DFT results

| Crystal | Space group | Theory | Result |
|---|---|---|---|
| Mg2NiSn2 | I41/amd | DFT (r2SCAN) | λ_dip (reflectance) 400 nm; reflectance R(λ_dip) 53 % |
| Ti4NbIr | C2/m, #12 | DFT (r2SCAN) | computed E_gap 0.00 eV |
| BaMgAu4Sn2 | R-3m, #166 | hybrid DFT (HSE06) | computed E_gap 0.00 eV |
| Sc2TiAlN | P4/mmm | DFT (r2SCAN) | Re εr at 633 nm wavelength 13; ε2 at 633 nm 20 |